Simulation summary

Crystal  Space group  Case  Functional  Remark  Density of states at the Fermi level [states/(eV atom)]
cubic OsAl  No. 221  suspended 0.59 nm diameter [100]-oriented nanowire, 6 atoms/cell, cell formula Al$_3$Os$_3$  RPBE on rescaled r2SCAN geometries  its moments gain little, and may vanish with more k-points  1.02
PdSi  Pnma  free-standing 0.69 nm thick (010) film, 4 atomic layers  PBEsol on rescaled r2SCAN geometries  -  0.296
hexagonal palladium silicide  No. 189  suspended (10$\bar{1}$0)-oriented film, 1.68 nm in thickness,, 21-atomic-layer slab, Pd-terminated on both sides, unrelaxed spacing of 0.34 Å to the subsurface Si layer  RPBE on rescaled r2SCAN geometries  -  0.229
orthorhombic hafnium disilicide  No. 63  suspended (001)-oriented film, 1.09 nm in thickness,, number of atomic layers N = 6  PBEsol + non-self-consistent spin-orbit coupling on rescaled r2SCAN geometries  -  0.224